According to PBEsol, LuScSiGeO7 [P1] has a formation energy referenced to the C2 phases of LuScSi2O7 and LuScGe2O7 of 6.342 meV/atom.